Simulation summary

Task: estimate the r²SCAN+SOC result for La2AsTe in R3m.
Answer: average DOS within approximately ±0.2 eV of the Fermi level 0.653 states/eV per atom and average electron speed at the Fermi level 3.111 10⁵ m/s

Q: What does r²SCAN+SOC give for VTi2Ge6 in C222?
A: The average DOS within approximately ±0.2 eV of the Fermi level is 0.375 states/eV per atom.

Task: estimate the DFT-HSE06 result for Mo4Ti3Ta in Pmm2.
Answer: average DOS within approximately ±0.2 eV of the Fermi level 0.659 states/eV per atom

Q: What does DFT-PBEsol give for Ta8Al in I4/mmm?
A: The average DOS within approximately ±0.2 eV of the Fermi level is 1.050 states/eV per atom, the elastic tensor component C11 is 199.5 GPa, the elastic tensor component C12 is 214.0 GPa, the elastic tensor component C13 is 166.3 GPa, the elastic tensor component C33 is 244.8 GPa and the elastic tensor component C44 is 81.28 GPa.

Q: What does DFT-r2SCAN give for PbTiZrN2 in Cmcm (same cell size and shape as ZrTiPbO2)?
A: The average DOS within approximately ±0.2 eV of the Fermi level is 0.347 states/eV per atom.

Task: estimate the DFT-PBEsol result for GaLaAlCa in F-43m (same cell size and shape as CaMgLaGa).
Answer: average DOS within approximately ±0.2 eV of the Fermi level 0.781 states/eV per atom, average electron speed at the Fermi level 4.489 10⁵ m/s, intraband plasma frequency ωp (isotropic average) 4.413 eV and direction-averaged ρλ 13.25 10⁻¹⁶ Ω m²

Task: estimate the vdW-DF-cx result for GaCoLa2Sb in P4/mmm.
Answer: average DOS within approximately ±0.2 eV of the Fermi level 0.503 states/eV per atom

Task: estimate the r²SCAN+rVV10 result for AlB2-type MgB2.
Answer: average DOS within approximately ±0.2 eV of the Fermi level 0.218 states/eV per atom and average electron speed at the Fermi level 8.746 10⁵ m/s

Task: estimate the r²SCAN+SOC result for InCu2AgSe4 in I-42m.
Answer: average DOS within approximately ±0.2 eV of the Fermi level 0.675 states/eV per atom

Q: What does TASK give for AuMgNaF6 in P312 (remark: doubtful: a missing or small moment may come from starting with too little spin, or none)?
A: The average DOS within approximately ±0.2 eV of the Fermi level is 1.166 states/eV per atom.

Q: What does DFT (LDA) give for NbS in P-6m2?
A: The average DOS within approximately ±0.2 eV of the Fermi level is 0.588 states/eV per atom and the average electron speed at the Fermi level is 5.868 10⁵ m/s.

Q: What does DFT-HSE06 give for Ni2IrRu3 in P3m1 (remark: doubtful: the cells may be in different spin or electronic states, so their differences needn't come from the stated change)?
A: The average DOS within approximately ±0.2 eV of the Fermi level is 0.681 states/eV per atom.

Q: What does r²SCAN+rVV10 give for HfSeTe in P3m1 (at 4.5 GPa)?
A: The average DOS within approximately ±0.2 eV of the Fermi level is 0.166 states/eV per atom and the average electron speed at the Fermi level is 3.836 10⁵ m/s.

Task: estimate the r²SCAN+SOC result for MnCuGdGe2 in I-4m2.
Answer: average DOS within approximately ±0.2 eV of the Fermi level 0.397 states/eV per atom, highest spin magnetic moment among all atomic sites 6.849 Bohr magnetons and highest atom-resolved orbital moment mL in absolute value 0.008 Bohr magnetons

Task: estimate the DFT-r2SCAN result for PtIrSm in Imma.
Answer: average DOS within approximately ±0.2 eV of the Fermi level 1.375 states/eV per atom, spin polarization near the Fermi level 71.26 % and highest spin magnetic moment among all atomic sites 5.540 Bohr magnetons

Task: estimate the DFT-HSE06 result for B2 ReTi.
Answer: average DOS within approximately ±0.2 eV of the Fermi level 0.674 states/eV per atom and average electron speed at the Fermi level 6.753 10⁵ m/s

Q: What does TASK give for ZnTi2Ge3 in Amm2 ((100) biaxial strain, ε = +2%)?
A: The average DOS within approximately ±0.2 eV of the Fermi level is 0.439 states/eV per atom.

Q: What does DFT (LDA) give for AgO in P42/mmc?
A: The average DOS within approximately ±0.2 eV of the Fermi level is 0.433 states/eV per atom and the average electron speed at the Fermi level is 3.671 10⁵ m/s.

Task: estimate the r²SCAN+rVV10 result for NiIrGe2 in Pmc21.
Answer: average DOS within approximately ±0.2 eV of the Fermi level 0.290 states/eV per atom

Q: What does r²SCAN+SOC give for CuPdRhZr in Pmmm?
A: The average DOS within approximately ±0.2 eV of the Fermi level is 0.208 states/eV per atom and the average electron speed at the Fermi level is 3.977 10⁵ m/s.

Q: What does TM give for In2Y2Se in R-3m?
A: The average DOS within approximately ±0.2 eV of the Fermi level is 0.270 states/eV per atom.

Q: What does WC give for Ga2PdPtTi2 in P-6m2 (at a pressure of 4 GPa)?
A: The average DOS within approximately ±0.2 eV of the Fermi level is 0.611 states/eV per atom.

Task: estimate the DFT (LDA) result for MgAuCu2 in I-4m2.
Answer: average DOS within approximately ±0.2 eV of the Fermi level 0.302 states/eV per atom and average electron speed at the Fermi level 10.79 10⁵ m/s

Task: estimate the DFT-r2SCAN result for Ga5RhLa in P4/mmm.
Answer: average DOS within approximately ±0.2 eV of the Fermi level 0.299 states/eV per atom

Q: What does r²SCAN+D3(BJ) give for TaO2 in P-3m1?
A: The average DOS within approximately ±0.2 eV of the Fermi level is 0.704 states/eV per atom and the average electron speed at the Fermi level is 3.099 10⁵ m/s.

Task: estimate the rMS-RPBEl result for W2TaCN2 in Amm2.
Answer: average DOS within approximately ±0.2 eV of the Fermi level 0.336 states/eV per atom

Q: What does DFT-HSE06 give for MgGeN2 in P63/mmc (same cell size and shape as FeGeN2)?
A: The average DOS within approximately ±0.2 eV of the Fermi level is 0.232 states/eV per atom.

Q: What does LDA (VWN) give for W3Ta2Mo in P4/mmm?
A: The average DOS within approximately ±0.2 eV of the Fermi level is 0.423 states/eV per atom.

Q: What does HISS give for CsCl-type FeSi ((001) biaxial strain, ε = +1%)?
A: The average DOS within approximately ±0.2 eV of the Fermi level is 0.044 states/eV per atom, the E(ε) − E(0) is 4.160 meV/atom and the average in-plane stress (σxx + σyy)/2 (tensile > 0) is 6.849 GPa.

Task: estimate the WC result for Os3Sc3Ge2Si in P-62m.
Answer: average DOS within approximately ±0.2 eV of the Fermi level 0.249 states/eV per atom

Task: estimate the DFT (LDA) result for NiAs-type SnPt in P63/mmc ((11-20) biaxial strain, ε = +0.8%).
Answer: average DOS within approximately ±0.2 eV of the Fermi level 0.389 states/eV per atom and average electron speed at the Fermi level 9.244 10⁵ m/s

Q: What does optB88-vdW give for PdPtHfZn in F-43m (same cell size and shape as MgHfPtPd)?
A: The average DOS within approximately ±0.2 eV of the Fermi level is 0.529 states/eV per atom and the average electron speed at the Fermi level is 5.778 10⁵ m/s.